Simulation summary

At the optB86b-vdW on r²SCAN geometries level, solute Pt atoms in ruthenium aluminide (Pm-3m) (rich limits set by the pure elements or spontaneous vacancies, ignoring other compounds) (remark: the same calculation in r2SCAN missed its lab check) shows an equilibrium activation energy of diffusion by Ru vacancies, from its most stable site (Ru-rich) of 3.88 eV and an equilibrium activation energy of diffusion by Ru vacancies, from its most stable site (Al-rich) of 2.62 eV. According to PBE0-D3(BJ), the gas-phase reaction GeMe4 + HF → GeMe3F + CH4 has a reaction enthalpy at 298 K of -91.9 kJ/mol and a reaction entropy at 298 K and 1 bar of 9 J/(mol K). At the HSE06 on r²SCAN geometries level, a hydroxyl's H at interstitial H (charge -1; with two electrons trapped on metals) in low-density amorphous structure of InGaZnO4 at 5.53 grams per cubic centimetre (remark: such values missed their lab check, which had only other elements; a learned potential made the glass; some sites may ionize in a larger cell; some sites aren't minima in HSE06; most sites include a lasting rearrangement of the glass; most sites are probably less stable than at charge +1) shows a size of the quadrupole coupling C_Q of ²H (mean over 32 sites) of 0.249 MHz, a size of the quadrupole coupling C_Q of ²H (lowest of 32 sites) of 0.148 MHz, a size of the quadrupole coupling C_Q of ²H (highest of 32 sites) of 0.310 MHz, a scatter (1σ) of the size of the quadrupole coupling C_Q of ²H (over 32 sites) of 0.045 MHz, a size of the quadrupole coupling C_Q of ²H (mean over the 5 sites where its O is bonded to 1 Ga and 1 Zn) of 0.269 MHz and a size of the quadrupole coupling C_Q of ²H (mean over the 3 sites where its O is bonded to 2 In) of 0.268 MHz. According to a collision-limit estimate on PBE0-D3(BJ), the gas-phase reaction [La(NHMe)3]2 → 2 La(NHMe)3 (remark: not checked against measurements) has a log10 of an upper bound on the high-pressure rate constant in s⁻¹ (200 °C) of -3.7, a log10 of an upper bound on the high-pressure rate constant in s⁻¹ (300 °C) of 0.1 and a log10 of an upper bound on the high-pressure rate constant in s⁻¹ (400 °C) of 2.8. At the B3LYP-D4/C-PCM with no outer waters level, the [In(C3H4N2)2(H2O)4]3+ cation in aqueous media (octahedral, singlet, ligand bound by 2 ring N, protonated at ring N ×2; ligand, in any protonation state: pyrazole) shows a O-H bond length of the most positive H of 0.974 Å, a zero-point energy of 645.5 kJ/mol and a coordination number of In of 6. According to r²SCAN+rVV10, a C atom (bonded to 2 H and 2 C) of gaseous (2,4-dimethylpentadienyl)(ethylcyclopentadienyl)ruthenium (Ru(EtCp)(dmpd)) (isolated molecule) has a shortest bond length C-H of 1.09 Å, a longest bond length C-H of 1.10 Å, a shortest bond length C-C of 1.50 Å and a longest bond length C-C of 1.52 Å. According to r²SCAN ΔSCF on r²SCAN+rVV10 geometries, an F atom (bonded to 3 W of the surface) of reacted HF (split into F (on W) and H (on W)) on pristine W(110) (coverage 0.88 per nm²) (remark: not checked against measurements; other products may be lower) has a core-level F 1s binding-energy shift (relative to F bonded to H in gaseous HF, after adding the adsorbate-free surface's work function) of -4.56 eV, an initial-state part of the F 1s shift (relative to F bonded to H in gaseous HF, after adding the adsorbate-free surface's work function) of 1.26 eV and a final-state (screening) part of the F 1s shift (relative to F bonded to H in gaseous HF, after adding the adsorbate-free surface's work function) of -5.82 eV. According to RPBE//rev-vdW-DF2, SiHCl2(ads) → SiCl2(ads) + H(ads) on the Mo(110) surface (remark: not checked against measurements) has a reaction energy (each species adsorbed separately) of -0.01 eV.